At the RPBE//rev-vdW-DF2 level, SiF* + * → F* + Si* on Ir(100), with * a surface site (remark: not checked against measurements) shows a reaction energy E_rxn, non-interacting separate adsorbates of 1.87 eV.
At the rev-vdW-DF2 level, the reaction AlH(CH3)2* → AlH(CH3)* + CH3* on the Al/Ni termination of NiAl(110) precovered by iPr-amd at 1.2 per nm² (1.64 nm² cell, iPr-amd: N,N'-diisopropylacetamidinate) (remark: this method puts whole depositions too far uphill) shows a reaction energy E_rxn, non-interacting separate adsorbates of 0.24 eV.